Computed values

| Crystal | Space group | System | Theory | Result | experimental value |
|---|---|---|---|---|---|
| LaOs2Al2B | P4/mmm | - | r2SCAN meta-GGA | formation energy -0.59 eV/atom | - |
| SiSe<sub>2</sub> (silicon diselenide) | Pna2<sub>1</sub>, No. 33 | - | HSE06 hybrid DFT | calculated band gap 3.06 eV | SiSe2 (phase not stated): band gap 2.4 eV |
| PtTe | R-3m, No. 166 | - | r2SCAN+rVV10 | spin polarisation of the current, negative for the minority spin 0.0 %; root-mean-square Fermi velocity 8.70 10⁵ m/s; lowest plasma frequency of any direction 5.00 eV; resistivity times mean free path 11.5 10⁻¹⁶ Ω m²; resistivity times mean free path, along the best axis 10.0 10⁻¹⁶ Ω m²; resistivity times mean free path, along the worst axis 16.9 10⁻¹⁶ Ω m² | - |
| GeP<sub>3</sub> (germanium triphosphide) | R-3m, No. 166 | - | DFT (PBEsol) | resistivity at 300 K 23.9 μΩ cm | - |
| MoTh<sub>2</sub>C<sub>2</sub> | P2<sub>1</sub>/m, No. 11 | - | r2SCAN meta-GGA | volume 18.5 Å³/atom | - |
| Pt<sub>2</sub>MgSc | Fm-3m, No. 225 | - | r2SCAN meta-GGA | share of sunlight that a flat surface absorbs 25 %; plasmonic quality −ε1/ε2 at 633 nm 2.26; reflectance at 633 nm 80 %; transmittance of daylight through a film 10 nm thick 57 %; contrast of the reflectance between polarisations at 633 nm 0 points; ratio of the second-greatest to the greatest of the three principal plasma energies 1 | - |
| rhombohedral Al3B4O12Sm | R32 | - | r2SCAN meta-GGA | electronic permittivity by r2SCAN 3.11 | - |
| PdNa<sub>2</sub>C<sub>2</sub> | P-3m1, No. 164 | - | r2SCAN, with polar phonons by Feynman's polaron | mass of the electrons' large polaron 0.271 mₑ | - |
| BeB<sub>2</sub>CN<sub>4</sub> | Cm, No. 8 | - | HSE06 hybrid DFT | calculated least direct gap 5.02 eV | - |
| Be<sub>2</sub>Sc<sub>3</sub>Si<sub>2</sub>As | R-3m, No. 166 | - | r2SCAN+rVV10 | formation energy -0.88 eV/atom | - |
| SnTiF<sub>6</sub> | R-3, No. 148 | - | a fit to the RPA's screening (on r2SCAN's bands) | inverse range of the screening 1.28 Å⁻¹ | - |
| BeAgLiF<sub>4</sub> | I-4, No. 82 | - | an independent-particle absorption spectrum (r2SCAN+rVV10, shifted to HSE06's gap) | electronic permittivity by independent particles 2.17; Abbe number 77.0; spread of the onset of absorption between polarisations 0.05 eV; calculated height of the onset of absorption above the band gap 0.69 eV | - |
| Re<sub>2</sub>SnO<sub>9</sub> | C2/c, No. 15 | - | r2SCAN meta-GGA | electronic permittivity 3.16; lowest optical vibration at Γ 34 cm⁻¹; highest vibration at Γ, with the longitudinal shift 1059 cm⁻¹ | - |
| Mg<sub>2</sub>Li<sub>2</sub>O<sub>3</sub> | P-3m1, No. 164 | - | HSE06 hybrid DFT | volume 8.7 Å³/atom | - |
| OsCrAs<sub>4</sub> | P2/m, No. 10 | - | r2SCAN meta-GGA | volume 17.4 Å³/atom | - |
| Au<sub>2</sub>Cu<sub>2</sub>Li<sub>7</sub>Si<sub>4</sub> | P-42m, No. 111 | - | r2SCAN meta-GGA | volume 13.4 Å³/atom | - |
| IrNaS<sub>2</sub> | R-3m, No. 166 | - | r2SCAN meta-GGA | formation energy -0.85 eV/atom | - |
| Ti<sub>3</sub>Y<sub>2</sub>O<sub>9</sub> | Pna2<sub>1</sub>, No. 33 | - | r2SCAN meta-GGA | formation energy -3.56 eV/atom | - |
| AgNbO<sub>3</sub> (silver niobate) | R3c, No. 161 | - | r2SCAN, of the electrons alone, at long wavelengths | refractive index 2.462; birefringence 0.137 | - |
| B3 magnesium sulfide | - | - | evGW0 from r2SCAN | least direct gap by evGW0 5.82 eV | - |
| Sc<sub>2</sub>Y<sub>2</sub>Ge<sub>2</sub>C | I4/mmm, No. 139 | - | r2SCAN meta-GGA | formation energy -1.01 eV/atom | - |
| AgTlCs<sub>2</sub>F<sub>6</sub> | Fm-3m, No. 225 | - | r2SCAN meta-GGA | formation energy -2.32 eV/atom | - |
| Cu2HgSnS4 | I-42m | element: Cu | r2SCAN meta-GGA | lowest frequency by r2SCAN among the optical phonons at the zone's centre and the waves that double the cell 32 cm⁻¹ | - |
| CdLaI<sub>5</sub> | C2/m, No. 12 | - | a calculation of effective masses (r2SCAN on HSE06+D3's structure, without spin-orbit coupling) | mean hole mass 1.17 mₑ; density-of-states mass of the electrons 1.15 mₑ; electron mass in the lightest direction 0.76 mₑ; electron mass in the heaviest direction 5.97 mₑ; electrons' distance to the next band at their edge 0.22 eV; density-of-states mass of the holes 3.02 mₑ | - |
| MgPo<sub>2</sub> | P4<sub>2</sub>/mnm, No. 136 | - | rev-vdW-DF2 | density 7.09 g/cm³; states at Fermi level 0.954 per eV per atom | - |
| BiAgBr<sub>4</sub> | Imma, No. 74 | - | r2SCAN+rVV10 | magnetic moment 0.00 μB/atom | - |
| SrPdAg | P-6m2 | - | r2SCAN meta-GGA | formation energy -0.41 eV/atom | - |
| SnAlSr | P3m1, No. 156 | - | r2SCAN meta-GGA | share of sunlight that a flat surface absorbs 56 %; plasmonic quality −ε1/ε2 at 800 nm 0.00; reflectance at 800 nm 33 %; transmittance of daylight through a film 10 nm thick 25 %; contrast of the reflectance between polarisations at 800 nm 0 points; ratio of the second-greatest to the greatest of the three principal plasma energies 1 | - |
| PbTl<sub>2</sub>Pt<sub>3</sub> | P6/mmm, No. 191 | - | r2SCAN+rVV10 | highest plasma frequency of any direction 7.69 eV; difference between the highest and the lowest plasma frequency 3.73 eV | - |
| orthorhombic cesium perchlorate | - | - | HSE06 hybrid DFT | calculated least direct gap 7.77 eV | - |
| SrCsAs | P4/nmm, No. 129 | element: Cs | r2SCAN+rVV10, harmonic | frequency of the lowest optical phonon at the zone's centre by r2SCAN with dispersion forces (negative if imaginary) 33 cm⁻¹; highest phonon at Γ without the LO shift by r2SCAN 159 cm⁻¹; lowest phonon among the waves that double the cell (negative if imaginary) by r2SCAN 15 cm⁻¹; most imaginary phonon (negative, or 0 if there is none) by r2SCAN 0 cm⁻¹; top of the phonon spectrum by r2SCAN 181 cm⁻¹; mean phonon frequency by r2SCAN 90 cm⁻¹ | - |
| WScBiO<sub>6</sub> | P3, No. 143 | - | r2SCAN meta-GGA | density 7.26 g/cm³; energy above competing phases 38 meV/atom; cohesive energy 5.97 eV/atom | - |